First-principles data

Au4GeZn4 (space group No. 139) by r2SCAN+SOC => cell volume per atom 16 Å3/atom
Mo5Ni2Ru3 (space group No. 8), at p = 2.5 GPa by r2SCAN => unit-cell edge length a 9.967 Å, cell length b 2.695 Å, c-axis length 10.34 Å, mass per unit volume 10.78 g/cm^3, ⟨d_NN⟩ 2.581 Å, shortest Ni–neighbor distance in the first coordination shell 2.516 Å